DFT results

Crystal & System & Method & Remark & Adsorbed-product state energy with respect to the isolated reactants [eV] & Reaction energy from the separated reactants to the separated products [eV] \\
\hline
amorphous SiO2 with 4.1 OH per nm² & reaction O-[C3H9Si]* + Ta(NtBu)(NMe2)3 → O-Ta(NtBu)(NMe2)2* + [C3H9Si]NMe2 (Ta(NtBu)(NMe2)3 = (tert-butylimido)tris(dimethylamido)tantalum) at a full inhibitor layer of (dimethylamino)trimethylsilane (bound by SiMe3(NMe2) + H* → SiC3H9* + C2H7N; 2.8 per nm²), 1.45 nm² cell & rev-vdW-DF2//r²SCAN+rVV10 & not checked against measurements; one patch of a glass that a learned potential made; the slab has a lower form & 0.79 & -0.07 \\